First-principles data

crystal & space group & case & theory & DOS near E$_{F}$ (about ±0.2 eV) [states/eV per atom] & mean Fermi velocity ⟨v$_{F}$⟩ [10⁵ m/s] & total energy per atom referenced to zero strain [meV/atom] & average in-plane stress (σ$_{xx}$ + σ$_{yy}$)/2 (tensile > 0) [GPa] \\
\hline
hexagonal niobium monosulfide & P$\bar{6}$m2 & -1% (10$\bar{1}$0) biaxial strain & HSEsol & 0.481 & 7.075 & 3.721 & -4.119 \\